LaPtAs (space group I41md) / r2SCAN+rVV10 / formation energy from the elements -1.44 eV atom⁻¹
Sc5AgS8 (space group F-43m) / LAK (remark: doubtful: it includes the strain energy of another functional's geometry) / formation energy from the elements -1.99 eV atom⁻¹